First-principles data

Crystal  Space group  System  Theory  Remark  Result
Be4S3O  P-43m  -  HSE06 hybrid DFT  -  calculated energy band gap 3.5 eV
SiSn  R-3m, #166  -  HSE03  -  density of electronic states g(E) within roughly 0.2 eV on either side of the Fermi level 0.153 states/eV per atom
copper hafnium phosphide Cu2HfP2  P-3m1, #164  pressure: 8 GPa  HSE06 hybrid DFT  -  calculated energy band gap 0.0 eV
Ta6AlSn  Pm-3  -  BEEF-vdW  -  formation energy from the elements 0.0 eV/atom
InGaAlN3  P3m1  at 5 GPa  DFT (PBEsol)  without LO-TO splitting  highest Γ-point phonon frequency 767 cm⁻¹
Ta3NbAs4  C2  -  r2SCAN+SOC  -  formation energy from the elements -0.7 eV/atom
LaYCu2 intermetallic  Amm2, #38  -  HSE06 hybrid DFT  -  density of electronic states g(E) within roughly 0.2 eV on either side of the Fermi level 0.700 states/eV per atom; ⟨v_F⟩ 3.352 10⁵ m/s
Cs2ZnGeTe4  I-42m, #121  -  evGW0@PBEsol  -  calculated E_g (direct) 2.397 eV
Zn4Te3Se  Cm, #8  -  HSE06 hybrid DFT  -  electron band mass 0.18 m₀
Cu2InGaS4  I-4  -  DFT (PBEsol)  without LO-TO splitting  highest Γ-point phonon frequency 339 cm⁻¹
AgGeSeF  P4/nmm, #129  -  r2SCAN meta-GGA  -  electron band mass 0.60 m₀
NbMoCo6 intermetallic  P4/mmm, #123  -  MACE-MPA-0 (machine-learned potential)  -  lowest ω_opt(Γ) (< 0 if imaginary) 105.9 cm⁻¹